Computed values

optB88-vdW//rev-vdW-DF2 gives the reaction Al(C2H5)2I* → Al(C2H5)I* + C2H5* on Al/Cu-terminated θ-CuAl2(101) (remark: the same calculation in rev-vdW-DF2 missed its lab check; a bond is so stretched that an adsorbate may be little more than its pieces; the barrier may be far too high, as the path may not begin at the reactant's lowest pose; no saddle was found on the path) a top of the proposed energy profile, referenced to the adsorbed reactant of 0.50 eV. optB88-vdW//rev-vdW-DF2 gives the reaction Rh(Me-amd)(CO)2* → Rh(CO)2* + Me-amd* on Rh(111) precovered with 5.1 C2H5 per nm² (1.57 nm² cell, Me-amd: N,N'-dimethylacetamidinate) (remark: the same calculation in rev-vdW-DF2 missed its lab check on clean surfaces' barriers; a ligand is bound by another atom than usual; no saddle, and the path may rise further) a top of the proposed energy profile, referenced to the adsorbed reactant of 1.41 eV. rev-vdW-DF2 predicts that the reaction SiH3SiH2SiH2* → SiH2SiH2* + SiH3* on Co/Si-terminated CoSi2(110) (remark: this method missed its lab check; a bond is so stretched that an adsorbate may be little more than its pieces; the barrier may be far too high, as the path may not begin at the reactant's lowest pose; no saddle, as the path falls straight to the products) has a top of the proposed energy profile, referenced to the adsorbed reactant of 0.42 eV. RPBE//rev-vdW-DF2 predicts that the surface reaction Mo(N(CH3)2)4(ads) → Mo(N(CH3)2)3(ads) + N(CH3)2(ads) on Mo5Si3(110) with Si termination (remark: the barrier may be far too high, as the top wasn't joined to the reactant; no saddle, as the path falls straight to the products) has a top of the proposed energy profile, referenced to the adsorbed reactant of 0.44 eV and an E_a,app along the proposed path (gas-phase reactant as reference) of 0.45 eV.